Compound  Space group  System  Theory  Ir Mössbauer isomer shift with respect to iridium metal [mm/s]
LaIrPd  Imma  193Ir Mössbauer spectrum  r2SCAN  0.92